Calculated properties

Si–O bond cleavage in Si(OH)₃-OSn(OH)₃ (tin silicate cluster model) by H₃PO₄ in aqueous solution, extra explicit waters: 3, etchant: 1 M, mechanism: associative, path: alternative to the lowest found; ωB97M-V/C-PCM//B3LYP-D4 (remark: this method missed its lab check; the metal has fewer neighbors than in many solids, so may react far more easily than its film; the metal may hold too few waters; forms with a further bridge, which can be much lower, were left out); Δ‡G at 25 °C (greatest increase from the reactants or any preceding local minimum): 65.6 kJ mol⁻¹